Q: What does PBEsol on HSE06 geometries give for antisite Zn on the Ga sublattice paired with N substituting for O in InGaZnO₄ [P2/m] (Ga and Zn ordered in rows, charge +3, spin 1/2, on the O site with 1 Ga and 3 In at a mean 2.15 Å, about C1 symmetry, nucleus: Ga with 5 O at 1.85 to 2.23 Å, 3.52 Å from the atom with the most spin)?
A: The ⁶⁹Ga quadrupole coupling constant is 18.3 MHz and the Voronoi spin population of the atom is 0.001 electrons.

Q: What does PBEsol on HSE06 geometries give for Na substituting for Ga in GaN (charge -1, spin 1/2, about Cs symmetry, nucleus: Ga with 4 N at 1.94 to 1.96 Å, 3.44 Å from the atom with the most spin, mean of 2 alike)?
A: The ⁶⁹Ga quadrupole coupling constant is 3.40 MHz and the Voronoi spin population of the atom is -0.001 electrons.

Task: estimate the DFT-HSE06 result for Ga substituting for Si in low quartz (SiO₂) (charge +1, spin 1, about C1 symmetry, nucleus: Ga with 4 O at 1.74 to 1.93 Å, part of the defect, 1.89 Å from the atom with the most spin) (remark: HSE06, which gave the structure, may spread the hole too far).
Answer: ⁶⁹Ga quadrupole coupling constant -57.6 MHz, electric field gradient asymmetry parameter 0.57, Voronoi spin population of the atom -0.013 electrons, local s-channel spin population (PAW-sphere projection) -0.009 electrons, N_p↑ − N_p↓ in the atom's PAW sphere -0.019 electrons and d contribution to the site's PAW-sphere spin magnetisation 0.007 electrons

Task: estimate the DD-PBE0 on HSE06 geometries result for As substituting for O in β-Ga₂O₃ [C2/m] (charge 0, spin 1/2, on the O site with 3 Ga at a mean 1.91 Å, about Cs symmetry, nucleus: Ga with 5 O at 1.94 to 2.17 Å and 1 As at 2.34 Å, 2.34 Å from the atom with the most spin, mean of 2 alike) (remark: this charge is never the stable one).
Answer: ⁶⁹Ga quadrupole coupling constant -31.9 MHz and Voronoi spin population of the atom 0.026 electrons